Simulation summary

compound, case, method, remark, result
amorphous ZrO2 MIM capacitor with Pt(111) electrodes, O atom (bonded to 4 Zr at 2.07 to 2.43 Å; 3.7 Å into the amorphous ZrO2 from the electrode's outer plane) in a stack, PBEsol ΔSCF on r2SCAN geometries, atoms' shifts narrowly missed their lab check; one small model of the interface; the shift's zero is unsure by a few tenths of an eV, core-level O 1s binding-energy shift (relative to the mean line 3 to 5.5 Å from the metal in the amorphous ZrO2) 0.86 eV; initial-state part of the O 1s shift (relative to the mean line 3 to 5.5 Å from the metal in the amorphous ZrO2) 0.63 eV; final-state (screening) part of the O 1s shift (relative to the mean line 3 to 5.5 Å from the metal in the amorphous ZrO2) 0.23 eV
the reaction HCOOH* → HCOO* + H* on Ir(111) precovered with 2.5 Me-amd per nm², "1.61 nm² cell, Me-amd: N,N'-dimethylacetamidinate", optB88-vdW//rev-vdW-DF2, "the same calculation in rev-vdW-DF2 missed its lab check on clean surfaces' barriers; the barrier may be too high, as the path starts above the reactants' lowest state", activation barrier from the adsorbed reactant 0.42 eV; reverse activation barrier from the separately adsorbed products 0.88 eV
"niobium cluster containing 6 atoms, supported on aluminum(111)", "lowest form found, unreacted with the surface", r2SCAN+rVV10, "this method missed its lab check; a larger cell may hold a lower, longer shape; rests on an intact structure that is metastable against reacting with the surface", binding energy per atom against isolated adatoms (positive if bound) 1.59 eV; energy to detach one atom as an isolated adatom 1.86 eV; energy per atom relative to the bulk metal 1.52 eV; binding energy per atom against free atoms (positive if bound) 5.24 eV; energy to split into adsorbed clusters of 4 and 2 atoms 1.63 eV; energy to split into adsorbed clusters of 3 and 3 atoms 1.09 eV
"amorphous Si2N2O surface carrying 1.7 NH2, 3.4 OH and 3.4 NH per nm², with 0.8 HF per nm² adsorbed", 1.18 nm² cell, r2SCAN+rVV10, "a rebuilt layer, which a real surface needn't reach; from a provisional projection; one patch of a glass that a learned potential made; the starting surface has a lower form", mean ICOHP of the intact back bonds to Si before the modification (surface N bonded to 1 H of the added atoms) -8.30 eV; mean ICOHP of the intact back bonds to Si after the modification (surface N bonded to 1 H of the added atoms) -8.77 eV